Relaxed structures from a DFT study of Co(Me-amd)2 adsorbed on Si-terminated CoSi2(111) precovered with 2.0 Me-amd per nm²

They can include metastable forms and reference structures, such as a clean host or a free molecule. Learned potentials proposed many of the starting structures, and made any amorphous part.

A slab (C12Co48H27N6Si96), relaxed in rev-vdW-DF2 with the first 72 atoms held:
189
Lattice="13.1029 0 0 -6.5515 11.3475 0 0 0 30" pbc="T T F"
Si 4.368 0 6
Si 10.919 0 6
Si 1.092 1.891 6
Si 7.643 1.891 6
Si -2.184 3.783 6
Si 4.368 3.783 6
Si 1.092 5.674 6
Si 7.643 5.674 6
Si -2.184 7.565 6
Si 4.368 7.565 6
Si -5.46 9.456 6
Si 1.092 9.456 6
Co 2.184 0 6.772
Co 8.735 0 6.772
Co -1.092 1.891 6.772
Co 5.46 1.891 6.772
Co 2.184 3.783 6.772
Co 8.735 3.783 6.772
Co -1.092 5.674 6.772
Co 5.459 5.674 6.772
Co -4.368 7.565 6.772
Co 2.184 7.565 6.772
Co -1.092 9.456 6.772
Co 5.459 9.456 6.772
Si 0 0 7.544
Si 6.551 0 7.544
Si 3.276 1.891 7.544
Si 9.827 1.891 7.544
Si 0 3.783 7.544
Si 6.551 3.783 7.544
Si -3.276 5.674 7.544
Si 3.276 5.674 7.544
Si 0 7.565 7.544
Si 6.551 7.565 7.544
Si -3.276 9.456 7.544
Si 3.276 9.456 7.544
Si 2.184 0 9.088
Si 8.735 0 9.088
Si -1.092 1.891 9.088
Si 5.46 1.891 9.088
Si 2.184 3.783 9.088
Si 8.735 3.783 9.088
Si -1.092 5.674 9.088
Si 5.459 5.674 9.088
Si -4.368 7.565 9.088
Si 2.184 7.565 9.088
Si -1.092 9.456 9.088
Si 5.459 9.456 9.088
Co 0 0 9.861
Co 6.551 0 9.861
Co 3.276 1.891 9.861
Co 9.827 1.891 9.861
Co 0 3.783 9.861
Co 6.551 3.783 9.861
Co -3.276 5.674 9.861
Co 3.276 5.674 9.861
Co 0 7.565 9.861
Co 6.551 7.565 9.861
Co -3.276 9.456 9.861
Co 3.276 9.456 9.861
Si 4.368 0 10.633
Si 10.919 0 10.633
Si 1.092 1.891 10.633
Si 7.643 1.891 10.633
Si -2.184 3.783 10.633
Si 4.368 3.783 10.633
Si 1.092 5.674 10.633
Si 7.643 5.674 10.633
Si -2.184 7.565 10.633
Si 4.368 7.565 10.633
Si -5.46 9.456 10.633
Si 1.092 9.456 10.633
Si 6.541 0.001 12.184
Si 13.095 0.001 12.185
Si 3.283 1.901 12.184
Si 9.828 1.883 12.182
Si 0.014 3.772 12.176
Si 6.555 3.77 12.186
Si 3.281 5.678 12.181
Si 9.809 5.67 12.176
Si 0.006 7.584 12.176
Si 6.556 7.576 12.184
Si 3.283 9.449 12.184
Si -3.281 9.46 12.181
Co 4.353 0.005 12.949
Co 7.648 1.876 12.949
Co -2.174 3.782 12.914
Co 1.088 5.685 12.917
Co -2.189 7.558 12.914
Co 1.103 1.873 12.959
Co 4.378 3.793 12.95
Co 7.618 5.678 12.958
Co 4.379 7.559 12.953
Co -5.457 9.471 12.952
Co 1.108 9.475 12.958
Co 4.359 11.342 12.952
Si -1.089 1.891 13.699
Si 5.46 1.892 13.726
Si 2.183 3.791 13.665
Si 8.74 3.781 13.66
Si -1.092 5.674 13.685
Si 2.186 7.568 13.703
Si 8.734 7.565 13.698
Si -1.095 9.452 13.663
Si 5.462 9.457 13.736
Si 2.19 -0.001 13.778
Si 8.736 0.006 13.776
Si 5.454 5.671 13.779
Si -2.163 3.791 15.205
Si 1.071 5.684 15.206
Si -2.185 7.539 15.205
Si 4.386 7.543 15.245
Si -5.453 9.48 15.244
Si 4.341 11.337 15.244
Si 4.346 0.003 15.268
Si 1.114 1.859 15.266
Si 7.648 1.867 15.269
Si 4.381 3.794 15.268
Si 7.604 5.667 15.265
Si 1.107 9.489 15.265
Co 2.178 3.779 15.933
Co 8.736 3.784 15.928
Co -1.09 9.449 15.93
Co -1.068 1.88 16.004
Co 5.459 1.888 16.031
Co -1.094 5.671 16.006
Co 8.714 7.545 16.004
Co 2.178 7.588 16.009
Co 5.46 9.452 16.065
Co 8.753 0.034 16.168
Co 5.416 5.667 16.172
Co -4.346 11.309 16.172
Si 9.879 1.998 16.602
Si 0.004 3.793 16.649
Si -3.268 5.662 16.648
Si 3.156 5.663 16.606
Si -0.013 7.56 16.65
Si -3.208 9.356 16.603
Si 6.529 0.013 16.709
Si 13.05 0.014 16.69
Si 3.3 1.9 16.711
Si 6.549 3.753 16.706
Si 6.59 7.598 16.692
Si 3.289 9.402 16.692
N 1.327 0.044 18.056
N 5.926 6.382 18.057
N 2.569 10.581 18.057
H 11.045 0.03 18.36
H 4.278 7.656 18.361
H 7.601 9.327 18.36
N 2.586 1.976 18.467
N 6.972 4.327 18.463
N 0.266 10.704 18.465
C 1.581 1.204 18.809
C 6.803 5.582 18.81
C 1.437 10.221 18.81
H 7.672 2.414 18.889
H 3.895 3.536 18.897
H -1.74 11.056 18.893
C 4.92 6.992 18.957
C -5.247 10.215 18.956
C 3.598 11.152 18.956
C 2.985 3.092 19.327
C 7.742 3.422 19.321
C -0.901 10.49 19.324
H 9.779 0.74 19.411
H 8.804 3.707 19.361
H 2.208 3.871 19.366
H 4.293 6.206 19.413
H -1.187 9.428 19.363
H -4.252 10.066 19.409
H 0.356 2.607 19.84
H 5.393 7.595 19.752
H 7.099 10.323 19.752
H 3.884 10.443 19.753
H 8.625 5.933 19.853
H 0.83 8.47 19.859
H -0.198 0.922 19.984
C 0.691 1.563 19.963
C 7.554 6.17 19.968
H 7.449 7.261 19.987
H 2.569 8.823 19.986
C 1.573 9.278 19.969
H 3.2 2.728 20.345
H 7.318 3.415 20.339
H -0.695 10.859 20.342
H 1.208 1.489 20.934
H 7.222 5.762 20.937
H 1.389 9.772 20.938

A slab (C12Co48H27N6Si96), relaxed in rev-vdW-DF2 with the first 72 atoms held:
189
Lattice="13.1029 0 0 -6.5515 11.3475 0 0 0 30" pbc="T T F"
Si 4.368 0 6
Si 10.919 0 6
Si 1.092 1.891 6
Si 7.643 1.891 6
Si -2.184 3.783 6
Si 4.368 3.783 6
Si 1.092 5.674 6
Si 7.643 5.674 6
Si -2.184 7.565 6
Si 4.368 7.565 6
Si -5.46 9.456 6
Si 1.092 9.456 6
Co 2.184 0 6.772
Co 8.735 0 6.772
Co -1.092 1.891 6.772
Co 5.46 1.891 6.772
Co 2.184 3.783 6.772
Co 8.735 3.783 6.772
Co -1.092 5.674 6.772
Co 5.459 5.674 6.772
Co -4.368 7.565 6.772
Co 2.184 7.565 6.772
Co -1.092 9.456 6.772
Co 5.459 9.456 6.772
Si 0 0 7.544
Si 6.551 0 7.544
Si 3.276 1.891 7.544
Si 9.827 1.891 7.544
Si 0 3.783 7.544
Si 6.551 3.783 7.544
Si -3.276 5.674 7.544
Si 3.276 5.674 7.544
Si 0 7.565 7.544
Si 6.551 7.565 7.544
Si -3.276 9.456 7.544
Si 3.276 9.456 7.544
Si 2.184 0 9.088
Si 8.735 0 9.088
Si -1.092 1.891 9.088
Si 5.46 1.891 9.088
Si 2.184 3.783 9.088
Si 8.735 3.783 9.088
Si -1.092 5.674 9.088
Si 5.459 5.674 9.088
Si -4.368 7.565 9.088
Si 2.184 7.565 9.088
Si -1.092 9.456 9.088
Si 5.459 9.456 9.088
Co 0 0 9.861
Co 6.551 0 9.861
Co 3.276 1.891 9.861
Co 9.827 1.891 9.861
Co 0 3.783 9.861
Co 6.551 3.783 9.861
Co -3.276 5.674 9.861
Co 3.276 5.674 9.861
Co 0 7.565 9.861
Co 6.551 7.565 9.861
Co -3.276 9.456 9.861
Co 3.276 9.456 9.861
Si 4.368 0 10.633
Si 10.919 0 10.633
Si 1.092 1.891 10.633
Si 7.643 1.891 10.633
Si -2.184 3.783 10.633
Si 4.368 3.783 10.633
Si 1.092 5.674 10.633
Si 7.643 5.674 10.633
Si -2.184 7.565 10.633
Si 4.368 7.565 10.633
Si -5.46 9.456 10.633
Si 1.092 9.456 10.633
Si -0.005 0.007 12.18
Si 3.287 1.909 12.18
Si 9.831 1.885 12.176
Si 0.022 3.763 12.177
Si 6.553 3.773 12.178
Si 3.279 5.673 12.177
Si 9.797 5.668 12.177
Si 0.005 7.582 12.173
Si 6.563 7.587 12.186
Si 3.288 9.436 12.186
Si -3.281 9.458 12.175
Si -0.021 11.345 12.179
Co 7.652 1.875 12.941
Co -2.172 3.784 12.908
Co 1.089 5.682 12.912
Co -2.192 7.552 12.908
Co 4.357 11.343 12.937
Co 1.113 1.865 12.974
Co 4.379 3.807 12.975
Co 7.604 5.681 12.972
Co 4.389 7.535 12.966
Co -5.448 9.491 12.962
Co 1.108 9.474 12.954
Co -2.216 11.346 12.968
Si -1.089 1.893 13.689
Si 5.463 1.889 13.667
Si 2.183 3.792 13.677
Si 8.739 3.78 13.655
Si -1.09 5.673 13.68
Si -4.368 7.567 13.69
Si 2.181 7.564 13.697
Si -1.096 9.446 13.657
Si 5.456 9.457 13.706
Si 2.187 0.009 13.82
Si 8.736 0.002 13.759
Si 5.46 5.662 13.827
Si 10.89 0.001 15.22
Si -2.154 3.795 15.197
Si 1.067 5.683 15.2
Si -2.185 7.523 15.192
Si 4.316 0.003 15.3
Si 1.137 1.871 15.299
Si 7.67 1.869 15.258
Si 4.399 3.803 15.31
Si 7.602 5.652 15.291
Si 4.378 7.498 15.262
Si -5.442 9.492 15.253
Si 1.095 9.484 15.258
Co 5.473 1.872 15.93
Co 2.192 3.794 15.948
Co 8.752 3.789 15.921
Co -1.113 9.442 15.921
Co -1.063 1.892 15.987
Co -1.091 5.667 16.003
Co 8.718 7.545 15.992
Co 2.171 7.585 16.003
Co 5.429 9.445 16.016
Co 8.763 0.033 16.151
Co 5.446 5.663 16.36
Co -4.371 11.317 16.353
Si 13 0 16.592
Si 9.884 1.999 16.599
Si 3.135 5.683 16.646
Si -0.02 7.56 16.64
Si 6.593 7.64 16.59
Si -3.211 9.331 16.613
Si 6.536 -0.001 16.663
Si 3.313 1.935 16.724
Si 6.595 3.708 16.707
Si 0.015 3.799 16.662
Si -3.265 5.662 16.655
Si 3.276 9.396 16.677
N 2.575 10.578 18.035
H 11.059 0.02 18.351
N 5.571 5.82 18.379
H 4.344 7.524 18.413
H 7.604 9.408 18.363
N 0.266 10.698 18.427
N -4.501 11.259 18.374
N 3.133 1.937 18.543
N 6.764 3.858 18.517
H 7.679 1.996 18.567
H 3.999 3.821 18.606
C 1.437 10.224 18.784
H -1.744 11.036 18.848
C 3.611 11.133 18.941
C 2.506 0.902 19.131
C 6.261 4.953 19.114
C 4.912 6.901 19.115
C -5.105 10.131 19.086
C 7.461 2.819 19.261
C 3.59 3.086 19.309
C -0.899 10.494 19.292
H 9.795 0.712 19.413
H -1.174 9.431 19.36
H 5.636 7.558 19.632
H 8.423 3.175 19.668
H -4.364 9.6 19.712
H 3.899 10.411 19.723
H -5.944 10.453 19.73
H 2.759 3.576 19.846
H 4.202 6.502 19.863
H 0.811 8.506 19.875
H 4.384 2.813 20.026
H 2.558 8.825 19.968
C 1.57 9.3 19.957
H 6.839 2.416 20.08
H -0.693 10.891 20.3
C 2.337 0.872 20.628
C 6.46 5.174 20.589
H 6.885 6.173 20.767
H 1.27 0.959 20.892
H 1.413 9.816 20.919
H 7.135 4.433 21.027
H -3.86 11.265 21.044
H 2.876 1.685 21.121
H 5.5 5.132 21.129

A slab (C12Co48H27N6Si96), relaxed in rev-vdW-DF2 with the first 72 atoms held:
189
Lattice="13.1029 0 0 -6.5515 11.3475 0 0 0 30" pbc="T T F"
Si 4.368 0 6
Si 10.919 0 6
Si 1.092 1.891 6
Si 7.643 1.891 6
Si -2.184 3.783 6
Si 4.368 3.783 6
Si 1.092 5.674 6
Si 7.643 5.674 6
Si -2.184 7.565 6
Si 4.368 7.565 6
Si -5.46 9.456 6
Si 1.092 9.456 6
Co 2.184 0 6.772
Co 8.735 0 6.772
Co -1.092 1.891 6.772
Co 5.46 1.891 6.772
Co 2.184 3.783 6.772
Co 8.735 3.783 6.772
Co -1.092 5.674 6.772
Co 5.459 5.674 6.772
Co -4.368 7.565 6.772
Co 2.184 7.565 6.772
Co -1.092 9.456 6.772
Co 5.459 9.456 6.772
Si 0 0 7.544
Si 6.551 0 7.544
Si 3.276 1.891 7.544
Si 9.827 1.891 7.544
Si 0 3.783 7.544
Si 6.551 3.783 7.544
Si -3.276 5.674 7.544
Si 3.276 5.674 7.544
Si 0 7.565 7.544
Si 6.551 7.565 7.544
Si -3.276 9.456 7.544
Si 3.276 9.456 7.544
Si 2.184 0 9.088
Si 8.735 0 9.088
Si -1.092 1.891 9.088
Si 5.46 1.891 9.088
Si 2.184 3.783 9.088
Si 8.735 3.783 9.088
Si -1.092 5.674 9.088
Si 5.459 5.674 9.088
Si -4.368 7.565 9.088
Si 2.184 7.565 9.088
Si -1.092 9.456 9.088
Si 5.459 9.456 9.088
Co 0 0 9.861
Co 6.551 0 9.861
Co 3.276 1.891 9.861
Co 9.827 1.891 9.861
Co 0 3.783 9.861
Co 6.551 3.783 9.861
Co -3.276 5.674 9.861
Co 3.276 5.674 9.861
Co 0 7.565 9.861
Co 6.551 7.565 9.861
Co -3.276 9.456 9.861
Co 3.276 9.456 9.861
Si 4.368 0 10.633
Si 10.919 0 10.633
Si 1.092 1.891 10.633
Si 7.643 1.891 10.633
Si -2.184 3.783 10.633
Si 4.368 3.783 10.633
Si 1.092 5.674 10.633
Si 7.643 5.674 10.633
Si -2.184 7.565 10.633
Si 4.368 7.565 10.633
Si -5.46 9.456 10.633
Si 1.092 9.456 10.633
Si 6.527 -0.001 12.183
Si 13.098 0.002 12.182
Si 3.283 1.899 12.18
Si 9.834 1.881 12.178
Si 0.023 3.762 12.178
Si 6.555 3.772 12.182
Si 3.279 5.677 12.18
Si 9.81 5.67 12.174
Si 0.004 7.582 12.175
Si 6.563 7.59 12.188
Si 3.28 9.449 12.182
Si -3.279 9.461 12.178
Co 7.654 1.874 12.938
Co -2.169 3.782 12.91
Co 4.374 3.794 12.949
Co 1.088 5.681 12.915
Co -2.19 7.557 12.912
Co 4.378 7.557 12.947
Co 4.36 11.338 12.944
Co 4.336 0.001 12.976
Co 1.111 1.86 12.975
Co 7.618 5.683 12.957
Co -5.445 9.49 12.974
Co 1.103 9.476 12.957
Si 8.742 3.782 13.649
Si -1.09 1.889 13.694
Si 5.465 1.894 13.693
Si 2.185 3.789 13.674
Si -1.09 5.675 13.683
Si -4.366 7.566 13.698
Si 2.182 7.567 13.698
Si -1.096 9.449 13.668
Si 5.459 9.451 13.724
Si 2.19 0.008 13.835
Si 8.737 0.001 13.764
Si 5.454 5.67 13.773
Si -2.153 3.794 15.199
Si 1.071 5.68 15.205
Si -2.184 7.534 15.199
Si 4.377 7.526 15.236
Si 4.348 11.331 15.231
Si 4.329 0.021 15.311
Si 1.128 1.861 15.299
Si 7.672 1.868 15.251
Si 4.379 3.796 15.27
Si 7.605 5.67 15.262
Si -5.432 9.494 15.272
Si 1.093 9.487 15.262
Co 2.177 3.776 15.946
Co 8.751 3.788 15.913
Co -1.11 9.456 15.934
Co -1.068 1.885 15.993
Co 5.488 1.896 15.971
Co -1.09 5.671 16.004
Co 8.716 7.549 16.006
Co 2.17 7.587 16.003
Co 5.452 9.425 16.046
Co 8.764 0.03 16.156
Co 5.413 5.666 16.167
Co -4.363 11.334 16.375
Si 9.877 1.996 16.59
Si -3.265 5.665 16.642
Si 3.149 5.663 16.619
Si -0.02 7.565 16.646
Si -3.212 9.333 16.63
Si 6.452 11.341 16.608
Si 6.542 0.019 16.688
Si 3.329 1.951 16.734
Si 0.007 3.796 16.666
Si 6.569 3.758 16.678
Si 6.592 7.59 16.691
Si 3.284 9.395 16.678
N 2.58 10.571 18.038
N 5.923 6.373 18.054
H 11.058 0.026 18.36
N 6.986 4.322 18.441
H 4.28 7.652 18.355
H -5.434 9.433 18.403
N 0.276 10.702 18.445
N -4.478 11.303 18.401
N 3.194 1.959 18.554
H 4.266 3.735 18.586
C 6.802 5.57 18.802
C 1.445 10.214 18.789
H 7.681 2.406 18.861
H -1.738 11.021 18.865
C 3.605 11.145 18.944
C 4.927 6.999 18.956
C -5.099 10.192 19.121
C 2.545 0.945 19.152
C 3.77 3.066 19.302
C 7.753 3.413 19.297
H 8.816 3.693 19.339
C -0.889 10.487 19.309
H 9.779 0.731 19.396
H 4.305 6.222 19.432
H -1.153 9.421 19.377
H 5.409 7.616 19.734
H 3.886 10.437 19.742
H -5.984 10.516 19.7
H 2.998 3.655 19.828
H 0.844 8.454 19.824
H -4.385 9.706 19.813
H 8.601 5.885 19.9
C 1.577 9.27 19.947
H 4.53 2.722 20.026
C 7.534 6.149 19.978
H 7.453 7.242 19.985
H 2.577 8.824 19.975
H 7.328 3.404 20.315
H -0.687 10.886 20.318
C 2.375 0.93 20.649
H 1.307 0.866 20.909
H 7.161 5.758 20.939
H 1.375 9.758 20.915
H 2.865 0.049 21.091
H 2.788 1.826 21.118

A slab (C12Co48H27N6Si96), relaxed in rev-vdW-DF2 with the first 72 atoms held:
189
Lattice="13.1029 0 0 -6.5515 11.3475 0 0 0 30" pbc="T T F"
Si 4.368 0 6
Si 10.919 0 6
Si 1.092 1.891 6
Si 7.643 1.891 6
Si -2.184 3.783 6
Si 4.368 3.783 6
Si 1.092 5.674 6
Si 7.643 5.674 6
Si -2.184 7.565 6
Si 4.368 7.565 6
Si -5.46 9.456 6
Si 1.092 9.456 6
Co 2.184 0 6.772
Co 8.735 0 6.772
Co -1.092 1.891 6.772
Co 5.46 1.891 6.772
Co 2.184 3.783 6.772
Co 8.735 3.783 6.772
Co -1.092 5.674 6.772
Co 5.459 5.674 6.772
Co -4.368 7.565 6.772
Co 2.184 7.565 6.772
Co -1.092 9.456 6.772
Co 5.459 9.456 6.772
Si 0 0 7.544
Si 6.551 0 7.544
Si 3.276 1.891 7.544
Si 9.827 1.891 7.544
Si 0 3.783 7.544
Si 6.551 3.783 7.544
Si -3.276 5.674 7.544
Si 3.276 5.674 7.544
Si 0 7.565 7.544
Si 6.551 7.565 7.544
Si -3.276 9.456 7.544
Si 3.276 9.456 7.544
Si 2.184 0 9.088
Si 8.735 0 9.088
Si -1.092 1.891 9.088
Si 5.46 1.891 9.088
Si 2.184 3.783 9.088
Si 8.735 3.783 9.088
Si -1.092 5.674 9.088
Si 5.459 5.674 9.088
Si -4.368 7.565 9.088
Si 2.184 7.565 9.088
Si -1.092 9.456 9.088
Si 5.459 9.456 9.088
Co 0 0 9.861
Co 6.551 0 9.861
Co 3.276 1.891 9.861
Co 9.827 1.891 9.861
Co 0 3.783 9.861
Co 6.551 3.783 9.861
Co -3.276 5.674 9.861
Co 3.276 5.674 9.861
Co 0 7.565 9.861
Co 6.551 7.565 9.861
Co -3.276 9.456 9.861
Co 3.276 9.456 9.861
Si 4.368 0 10.633
Si 10.919 0 10.633
Si 1.092 1.891 10.633
Si 7.643 1.891 10.633
Si -2.184 3.783 10.633
Si 4.368 3.783 10.633
Si 1.092 5.674 10.633
Si 7.643 5.674 10.633
Si -2.184 7.565 10.633
Si 4.368 7.565 10.633
Si -5.46 9.456 10.633
Si 1.092 9.456 10.633
Si 0.009 0.003 12.18
Si 6.555 0.003 12.179
Si 3.275 1.9 12.177
Si 9.843 1.886 12.182
Si 0.004 3.795 12.182
Si 6.538 3.78 12.178
Si 3.262 5.689 12.191
Si 9.824 5.677 12.176
Si 0.002 7.551 12.183
Si 6.548 7.573 12.181
Si -3.288 9.442 12.187
Si 3.282 9.456 12.179
Co 4.355 0.004 12.917
Co 1.104 1.905 12.938
Co 7.656 1.895 12.928
Co -2.184 3.802 12.938
Co 7.64 5.672 12.918
Co 1.098 9.449 12.923
Co 4.347 3.795 12.952
Co 1.085 5.671 12.982
Co -2.18 7.546 12.96
Co 4.369 7.58 12.95
Co 7.629 9.46 12.96
Co 4.379 11.326 12.963
Si -1.09 1.897 13.647
Si 2.181 0.003 13.714
Si 8.739 0.001 13.706
Si 5.46 1.894 13.665
Si 8.734 3.788 13.703
Si 5.452 5.68 13.694
Si 2.183 7.57 13.738
Si 8.729 7.562 13.698
Si -1.095 9.457 13.653
Si 2.182 3.79 13.768
Si -1.089 5.67 13.781
Si 5.469 9.451 13.787
Si 4.359 0.007 15.223
Si 1.122 1.896 15.234
Si 7.659 1.895 15.232
Si 10.896 3.79 15.231
Si 7.61 5.66 15.195
Si 4.369 7.601 15.246
Si 1.078 9.469 15.215
Si 4.352 3.778 15.256
Si 1.087 5.693 15.288
Si -2.161 7.551 15.267
Si 7.631 9.458 15.279
Si 4.379 11.294 15.272
Co 5.474 1.888 15.94
Co 12.008 1.873 15.904
Co -1.094 9.481 15.924
Co 2.179 0.019 16.033
Co 8.744 3.807 16.032
Co 5.439 5.669 15.998
Co -4.344 7.568 16.001
Co 2.202 11.34 16.023
Co 2.169 3.784 16.144
Co 2.184 7.582 16.065
Co -1.081 5.646 16.176
Co 5.475 9.411 16.192
Si -0.038 3.682 16.539
Si 6.561 0.013 16.619
Si 9.828 1.885 16.626
Si 6.629 7.471 16.632
Si -3.265 9.485 16.648
Si 0.015 0.012 16.702
Si 3.29 1.873 16.698
Si 6.56 3.782 16.657
Si 3.32 5.729 16.687
Si 9.74 5.709 16.693
Si -0.005 7.608 16.694
Si 3.188 9.476 16.753
N 2.669 4.51 18.034
N -1.971 5.73 18.053
N 4.629 9.493 18.076
H 10.824 3.666 18.331
H 0.986 5.733 18.322
H 4.337 7.429 18.362
N 12.447 0.075 18.469
N 3.696 2.449 18.464
N -0.72 7.67 18.456
C 3.544 3.71 18.794
C -1.712 6.883 18.809
C 4.908 10.639 18.835
H 4.404 0.541 18.895
H 0.64 1.657 18.859
C -2.082 4.552 18.949
C 1.652 5.107 18.928
H 0.568 9.254 18.875
C 4.605 8.308 18.965
C -0.222 1.17 19.337
C 4.468 1.55 19.325
C -0.321 8.783 19.32
H 5.529 1.84 19.366
H 1.065 4.306 19.412
H 5.605 8.149 19.405
H -1.11 9.546 19.39
H -1.014 1.921 19.472
H -1.141 4.413 19.506
H 10.185 4.653 19.66
H 2.108 5.746 19.705
H 5.378 4.097 19.798
H 3.855 8.412 19.769
C 4.305 4.309 19.939
H -2.875 8.289 19.906
H 10.333 0.681 19.999
H 4.175 5.396 19.971
H -3.505 6.628 19.963
C -2.588 7.227 19.977
H 3.149 10.368 20.036
C 4.068 10.966 20.036
H 0.08 0.774 20.321
H 4.042 1.545 20.342
H -0.077 8.409 20.328
H 4.006 3.883 20.912
H -2.079 7.082 20.945
H 4.605 10.795 20.985

A slab (C20Co49H45N10Si96), relaxed in rev-vdW-DF2 with the first 72 atoms held:
220
Lattice="13.1029 0 0 -6.5515 11.3475 0 0 0 32.5" pbc="T T F"
Si 4.368 0 6
Si 10.919 0 6
Si 1.092 1.891 6
Si 7.643 1.891 6
Si -2.184 3.783 6
Si 4.368 3.783 6
Si 1.092 5.674 6
Si 7.643 5.674 6
Si -2.184 7.565 6
Si 4.368 7.565 6
Si -5.46 9.456 6
Si 1.092 9.456 6
Co 2.184 0 6.772
Co 8.735 0 6.772
Co -1.092 1.891 6.772
Co 5.46 1.891 6.772
Co 2.184 3.783 6.772
Co 8.735 3.783 6.772
Co -1.092 5.674 6.772
Co 5.459 5.674 6.772
Co -4.368 7.565 6.772
Co 2.184 7.565 6.772
Co -1.092 9.456 6.772
Co 5.459 9.456 6.772
Si 0 0 7.544
Si 6.551 0 7.544
Si 3.276 1.891 7.544
Si 9.827 1.891 7.544
Si 0 3.783 7.544
Si 6.551 3.783 7.544
Si -3.276 5.674 7.544
Si 3.276 5.674 7.544
Si 0 7.565 7.544
Si 6.551 7.565 7.544
Si -3.276 9.456 7.544
Si 3.276 9.456 7.544
Si 2.184 0 9.088
Si 8.735 0 9.088
Si -1.092 1.891 9.088
Si 5.46 1.891 9.088
Si 2.184 3.783 9.088
Si 8.735 3.783 9.088
Si -1.092 5.674 9.088
Si 5.459 5.674 9.088
Si -4.368 7.565 9.088
Si 2.184 7.565 9.088
Si -1.092 9.456 9.088
Si 5.459 9.456 9.088
Co 0 0 9.861
Co 6.551 0 9.861
Co 3.276 1.891 9.861
Co 9.827 1.891 9.861
Co 0 3.783 9.861
Co 6.551 3.783 9.861
Co -3.276 5.674 9.861
Co 3.276 5.674 9.861
Co 0 7.565 9.861
Co 6.551 7.565 9.861
Co -3.276 9.456 9.861
Co 3.276 9.456 9.861
Si 4.368 0 10.633
Si 10.919 0 10.633
Si 1.092 1.891 10.633
Si 7.643 1.891 10.633
Si -2.184 3.783 10.633
Si 4.368 3.783 10.633
Si 1.092 5.674 10.633
Si 7.643 5.674 10.633
Si -2.184 7.565 10.633
Si 4.368 7.565 10.633
Si -5.46 9.456 10.633
Si 1.092 9.456 10.633
Si 6.541 0.004 12.183
Si 13.095 0.01 12.17
Si 3.284 1.902 12.184
Si 9.828 1.895 12.184
Si -0.006 3.75 12.175
Si 6.53 3.782 12.174
Si 3.284 5.664 12.18
Si 9.811 5.652 12.176
Si -0.013 7.545 12.168
Si 6.547 7.578 12.179
Si 3.298 9.433 12.175
Si -3.283 9.473 12.17
Co 1.096 1.875 12.94
Co 7.635 1.903 12.938
Co 1.076 5.632 12.911
Co -2.19 7.563 12.938
Co 1.088 9.447 12.929
Co -5.474 9.497 12.944
Co 4.365 11.344 12.931
Co -2.169 3.773 12.963
Co 4.369 3.808 12.991
Co 7.597 5.666 12.977
Co 4.406 7.536 13.002
Co -2.188 11.345 12.959
Si -4.372 7.576 13.543
Si 8.734 -0.001 13.637
Si 2.165 7.54 13.569
Si 5.452 1.893 13.694
Si 12.021 1.869 13.739
Si 2.186 3.761 13.728
Si 8.737 3.792 13.679
Si -1.095 5.684 13.707
Si -1.095 9.45 13.681
Si 5.457 9.478 13.737
Si 2.206 0.003 13.775
Si 5.456 5.646 13.859
Si 10.917 0.009 15.24
Si 1.123 1.839 15.214
Si 7.679 1.923 15.25
Si 1.085 5.616 15.204
Si 1.093 9.432 15.242
Si 4.354 0.007 15.3
Si -2.12 3.76 15.26
Si 4.38 3.758 15.33
Si 7.602 5.636 15.319
Si 4.429 7.533 15.315
Si -2.198 7.568 15.263
Si -5.5 9.58 15.263
Co 8.638 7.6 15.747
Co 2.233 7.488 15.791
Co 8.738 0.006 15.902
Co 5.478 1.886 15.976
Co 2.204 3.681 16.044
Co 8.83 3.833 15.96
Co -1.066 5.719 16.03
Co -1.097 9.433 15.972
Co 2.22 0.017 16.135
Co -1.022 1.788 16.066
Co 5.405 9.523 16.077
Co 5.478 5.624 16.392
Si 6.581 7.667 16.549
Si 9.847 1.894 16.595
Si -0.046 3.848 16.64
Si 3.178 5.639 16.565
Si 0.012 11.333 16.58
Si 6.649 3.697 16.727
Si -3.296 5.866 16.693
Si 0.17 7.619 16.725
Si -3.315 9.315 16.703
Si 3.129 9.37 16.693
Si 3.365 1.818 17.049
Si -6.386 11.206 17.105
Co 0.942 2.13 17.644
N 5.554 5.663 18.422
N 6.839 3.761 18.55
N -3.398 6.391 18.52
H 4.546 7.505 18.454
N -3.276 8.78 18.522
N 2.52 9.432 18.474
H 3.918 10.982 18.518
N 0.625 7.967 18.552
H 7.457 1.776 18.682
H 9.955 4.35 18.724
H -2.819 10.783 18.666
H -1.034 6.754 18.813
H 7.217 8.813 18.791
H 5.423 0.786 18.891
N 3.721 1.988 18.916
H 0.428 4.817 18.918
N 1.831 3.276 19.028
N 6.639 10.808 18.95
H 8.72 2.932 19.101
H -1.153 3.585 19.129
C 4.748 6.657 19.123
C -3.416 7.59 19.135
C 1.557 8.753 19.129
N -0.297 1.692 19.162
C 7.644 2.734 19.195
C 6.241 4.803 19.167
C 3.269 10.446 19.225
C 9.813 5.217 19.384
H 3.77 6.233 19.42
C -0.359 7.351 19.442
C -3.034 9.958 19.352
C 6.73 9.478 19.516
C 4.835 1.371 19.612
C 2.937 2.843 19.597
C 1.251 4.493 19.566
H 1.984 5.32 19.565
C 12.775 0.49 19.706
H 5.74 9.051 19.735
H 2.597 11.185 19.693
H 10.911 2.348 19.846
C -1.145 2.701 19.77
H -3.91 10.273 19.944
H 8.91 5.043 19.985
H 5.239 7.05 20.028
H -0.941 8.114 19.981
H -2.169 9.815 20.021
H 3.91 9.994 19.997
H 5.5 2.121 20.053
H -2.423 5.283 20.064
H 0.099 6.676 20.183
H 7.399 2.601 20.259
H 4.492 0.703 20.421
H 7.322 9.476 20.446
H 0.86 4.377 20.596
C -3.564 7.573 20.643
C 1.46 8.942 20.629
C 6.37 5 20.66
H -0.813 3.004 20.783
H 6.817 5.983 20.873
H 8.733 6.889 20.937
H 0.652 9.658 20.869
C 3.274 3.3 20.997
H 3.35 4.397 21.038
H -3.792 8.561 21.048
C 12.273 0.303 21.118
H 6.999 4.235 21.127
H -2.648 7.21 21.137
H 1.218 8.001 21.136
H 2.385 9.328 21.062
H 11.224 0.629 21.206
H 5.391 4.987 21.155
H 4.202 2.871 21.384
H 5.785 10.612 21.454
H 2.454 3.018 21.678
H -0.246 0.93 21.81
